DFT results

At the optB88-vdW level, TaRh2Al (space group P4/mmm) shows an atomic volume of 14.7 A^3/atom. According to DFT (LDA), PbSnGe2Te6 (space group P312) (under biaxial strain of -0.5% in the (0001) plane) has an atomic volume of 30.2 A^3/atom.